At the optB88-vdW//rev-vdW-DF2 level, the reaction MoO2(NH2)Cl2* → MoO2(NH)Cl2* + H* on Mo/N-terminated β-Mo2N(001) (remark: the same calculation in rev-vdW-DF2 missed its lab check) shows a forward activation barrier from the adsorbed reactant of 1.65 eV.
At the DFT-r2SCAN level, an O atom (bonded to 2 In, 1 Ga and 1 Zn; 3.11 Å from the defect) at an O vacancy (charge +2; the missing O was bonded to 2 In and 1 Zn; nearest metals In at 2.5 Å, In at 2.5 Å, Zn at 2.6 Å, Ga at 2.7 Å and Ga at 3.4 Å) in amorphous InGaZnO_x (In/Ga/Zn molar ratio 2/1/1) (remark: not checked against measurements; a learned potential made the glass; without the cell's charged background, about 0.2 eV higher per unit of positive charge; with the core hole its sign may differ) shows an initial-state contribution to the O 1s binding energy shift from the average over O atoms in the defect-free film of 0.57 eV and an initial-state O 1s core-level shift (CLS) from the same atom's binding energy in the pristine structure of 0.33 eV.
At the scalar-relativistic MP2 level, a single gas-phase pair of neutral Ag and Pt atoms (lowest electronic state found, relative to the separate atoms) (remark: not checked against measurements; lacks spin-orbit coupling, which matters here) shows an E_int at R = 1.1 Å of 178.7 eV, an E_int at R = 1.2 Å of 115.2 eV, an E_int at R = 1.3 Å of 74.15 eV, an E_int at R = 1.4 Å of 46.84 eV, an E_int at R = 1.5 Å of 29.43 eV and an E_int at R = 1.6 Å of 17.80 eV.
At the binary-encounter-Bethe (BEB) theory on Hartree-Fock orbitals with an ωB97M-V threshold level, gaseous BCl(OtBu) (name: (tert-butoxo)chloroboron) (remark: not checked against measurements) shows a kiz (Maxwellian, Te = 2 eV) of 3.8e-16 m³/s, a kiz (Maxwellian, Te = 3 eV) of 2.7e-15 m³/s, a kiz (Maxwellian, Te = 5 eV) of 1.8e-14 m³/s and a kiz (Maxwellian, Te = 10 eV) of 1e-13 m³/s.
According to RPBE, cobalt at the coincidence-lattice interface of molybdenum (110) with the (0001) face of β-phase Si3N4 (one solute atom per 1.05 nm², matched at 15:2 surface cells, rotated by 19.5°, Si3N4 strained by 3.6% and 1.5%) (remark: the same calculation in r2SCAN missed its lab check; an idealized interface, with no sites tried inside the Si3N4; includes a transfer of charge that parted faces wouldn't have) has a Δ(2γ_int) per solute atom in the Rice-Wang model, solute on the Si3N4 fracture surface (negative = embrittling) of 0.80 eV.
According to DFT-PBEsol, wurtzite AlN containing 8.33 at.% lutetium relative to total cations (stress-free, one quasi-random Al44Lu4N48 cell, single domain) (remark: not checked against measurements) has a piezoelectric coefficient e33 of 1.78 C/m2, a piezoelectric coefficient e31 of -0.68 C/m2, a piezoelectric coefficient e15 of -0.33 C/m2 and an e31,eff of a substrate-clamped thin film of -1.36 C/m2.
According to scalar-relativistic LDA, a single gas-phase pair of neutral Be and Y atoms (lowest electronic state found, head-on collision, by centre-of-mass energy) (remark: not checked against measurements) has a r_min at 1000 eV of 0.3462 angstrom and a r_min at 3000 eV of 0.2033 angstrom.
According to HSE06 on r²SCAN+rVV10 geometries, wurtzite AlN containing 4.17 at.% boron relative to total cations ((0001) film at +2% biaxial strain, one quasi-random Al46B2N48 cell) (remark: this method missed its lab check) has a computed energy gap (counting any defect levels) of 5.25 eV.
At the ωB97M-V/SMD//B3LYP-D4 level, the aqueous cleavage of the Ge-O bond of GeCl3-OGeH3 (a cluster model of GeO2) by OH⁻ (3 further explicit waters, etchant at 1 mol/L, associative path) (remark: this method missed its lab check) shows a third-intermediate (adduct) electronic energy relative to the reactants at infinite separation of -137.0 kJ mol⁻¹, a TS4 electronic energy relative to infinitely separated reactants (Ge-O bond scission) of -120.7 kJ mol⁻¹ and a relative electronic energy of the product complex (separated reactants set to zero) of -136.8 kJ mol⁻¹.
According to r²SCAN+rVV10, the band of the Si-O stretch of O bonded to Hf and Si (mixed with the Hf-O stretch of O bonded to Hf and Si; one mode per cell) at the reacting site after the step O-H* + HfBr4 → O-HfBr3* + HBr on α-cristobalite SiO2(101) with 4.9 single silanols per nm² (1.6 nm² cell) (remark: such values missed their lab check in r2SCAN+rVV10; the product may have lower forms) has a harmonic frequency ω of 1025 cm-1 and a harmonic frequency with H replaced by D of 1026 cm-1.
At the HSE06 ΔSCF on r²SCAN+rVV10 geometries level, a surface Hf atom (bonded to 6 O, and to F of the adsorbate; 1.6 Å below the adsorbate-free surface's top heavy atom) beside reacted CF2 (split into CHF (with H from the slab, on O) and F (on Hf)) on monoclinic HfO2(-111) hydroxylated to 2.3 bridged and 2.3 terminal OH groups/nm² (coverage 0.76 per nm²) (remark: its lab check passed, but had no case like this; other products may be lower; less sure for a transition metal in a compound) shows a Hf 4f7/2 binding energy shift relative to the substrate peak of 0.23 eV.
According to r²SCAN + T-matrix and Boltzmann transport, Se_O in ZnInGaO4 [R3m, No. 160] (ordered model, (1 Ga + 3 Zn)-coordinated O site, neutral, averaged over directions) (remark: this method missed its lab check; the real, disordered material conducts heat much less well) has a concentration of defects at which the phonon thermal conductivity at 300 K falls by 10% of 2.7e+19 cm^-3 and a concentration of defects at which the phonon thermal conductivity at 300 K falls by 50% of 8.7e+20 cm^-3.